DFT results

compound; space group; method; average Bader charge of Sc [e]; average Bader charge of Zr [e]; average Bader charge of C [e]; average Bader charge of Bi [e]
Bi2 C1 Sc2 Zr2; I4/mmm, no. 139; r2SCAN meta-GGA; 1.48; 1.31; -2.29; -1.63